formula  symmetry  system  method  remark  surface energy per unit area [J m-2]
(112̄0)-oriented rhombohedral LaPdGaAl surface  #160  thickness t = 8.5 Å  DFT-LDA  doubtful: it includes the strain energy of another functional's geometry  1.42
YSc2N3  P4/nmm  (001) surface, 13.8 Å film  DFT (r2SCAN)  -  0.85
BaInP  Pnma  (100) surface, 15.2 Å film  DFT (PBEsol)  -  0.82
(111)-oriented cubic Mg₆Ga₂N surface  #225  thickness t = 5.0 Å  PET-OMAD-S (machine-learned potential)  -  0.68
(010)-oriented monoclinic Sc₃Te₂S₂ surface  #12  thickness t = 9.4 Å  PET-OMat-S (machine-learned potential)  -  0.62
(100)-oriented tetragonal AuAg₂In surface  #139  thickness t = 6.1 Å  PET-OMat-S (machine-learned potential)  -  0.79
V3Ru5  Pbam  (100) surface, 13.0 Å film  HSE12s  doubtful: it includes the strain energy of another functional's geometry  3.47
(100)-oriented tetragonal YZrBi surface  #129  thickness t = 6.5 Å  MACE-MPA-0 (machine-learned potential)  -  1.06
(110)-oriented cubic ZrPtIn surface  #216  thickness t = 11.2 Å  PET-OMat-S (machine-learned potential)  -  1.24
(001)-oriented orthorhombic AgAsS surface  #62  thickness t = 8.9 Å  DFT-LDA  doubtful: it includes the strain energy of another functional's geometry  0.91
(110)-oriented tetragonal RhCo surface  #141  thickness t = 10.2 Å  DFT (r2SCAN)  doubtful  2.34
(110)-oriented monoclinic V₄Mo₅ surface  #12  thickness t = 14.9 Å  hybrid DFT (HSE06)  doubtful: it includes the strain energy of another functional's geometry  3.35